Calculated properties

* YCuSTe (#14), (100) surface plane, 12.4 Å film: DFT (r2SCAN) conduction band minimum below the vacuum level 3.61 eV
* InGeS3, neutral germanium antisite on the sulfur site (site 3 of 3) in a sheet, 30-atom cell: HISS (remark: doubtful) conduction band minimum below the vacuum level 4.38 eV
* NaLuPo2 (#166), (11-20) surface plane, 6.6 Å film: DFT-PBEsol conduction band minimum below the vacuum level 3.60 eV
* BaWN3 (#12), (010) surface plane, 7.7 Å film: mBEEF conduction band minimum below the vacuum level 1.85 eV
* BaSrSi (F-43m), (110) surface, 13.6 Å film: hybrid DFT (HSE06) conduction band minimum below the vacuum level 2.47 eV
* Cd4S3Te (#8), (010) surface plane, 10.6 Å film: BLYP conduction band minimum below the vacuum level 3.79 eV
* InGa4P5 (#160), (11-20) surface plane, 7.8 Å film: DFT (r2SCAN) conduction band minimum below the vacuum level 4.07 eV
* Rb2VCl3F (#71), (100) surface plane, 4.2 Å film: DFT (r2SCAN) (remark: not the ground state) conduction band minimum below the vacuum level 1.49 eV
* BeZn4Se3Te2 (#44), (100) surface plane, 6.1 Å film: MS-PBEl conduction band minimum below the vacuum level 3.58 eV
* Rb2AuCl (R-3m), (10-10) surface, 6.8 Å film: optB88-vdW conduction band minimum below the vacuum level 3.40 eV
* In2TeSe (#8), 2D form, 2 layers: MGGAC (remark: doubtful) conduction band minimum below the vacuum level 3.78 eV
* CuIrS2 (#166), (11-20) surface plane, 7.1 Å film: optB86b-vdW conduction band minimum below the vacuum level 5.06 eV
* HgI2, Cd substituting for Hg in a sheet, 1 in 8: HSEsol conduction band minimum below the vacuum level 4.01 eV
* ZnSe (#136), (101) surface plane, 10.4 Å film: TM conduction band minimum below the vacuum level 3.67 eV; vs experiment: ZnSe (F-43m): electron affinity = 4.09 eV (approximate value)
* AgCd2AlSe4 (#121), (100) surface plane, 15.0 Å film: hybrid DFT (HSE06) conduction band minimum below the vacuum level 4.83 eV
* YInGaN3, (100) film, about 11 Å thick (on the ordered crystal's own axes), with Sb for the outermost N: mBEEF conduction band minimum below the vacuum level 4.13 eV
* CdHg2S3 (Imm2), (100) surface, 4.1 Å film: hybrid DFT (HSE06) conduction band minimum below the vacuum level 3.87 eV
* Ca2MgS3 (#164), (11-20) surface plane, 9.7 Å film: r2SCAN+rVV10 conduction band minimum below the vacuum level 2.17 eV
* NaInSi2O6 (C2/c), (001) surface, 5.1 Å film: DFT-PBEsol conduction band minimum below the vacuum level 4.70 eV
* InGaSSe (#31), (100) surface plane, 3.9 Å film: DFT-PBEsol conduction band minimum below the vacuum level 4.50 eV
* CaFeGe2O6 (#15), (001) surface plane, 5.2 Å film: hybrid DFT (HSE06) (remark: doubtful: this k-mesh is coarse for a metal) conduction band minimum below the vacuum level 3.31 eV
* NaBa2RuO6, (110)-oriented slab, about 12 Å thick, with C for the outermost O: hybrid DFT (HSE06) conduction band minimum below the vacuum level 4.74 eV
* Rb2NaMnH6 (#164), (11-20) surface plane, 11.9 Å film: HISS conduction band minimum below the vacuum level 1.44 eV
* SrPb2F6 (#71), (110) surface plane, 10.1 Å film: hybrid DFT (HSE06) conduction band minimum below the vacuum level 1.73 eV